According to r2SCAN+rVV10, the reaction O-H* + RuCp2 → O-Ru(C5H5)* + CpH (RuCp2 = bis(cyclopentadienyl)ruthenium) on 4H-SiC(0001), with one OH on each top Si atom (0.98 nm² cell) (remark: on the hexagonally stacked one of this polytype's two terraces) has a Ru-O distance of the bond formed in the reaction, in the product geometry of 2.10 Å.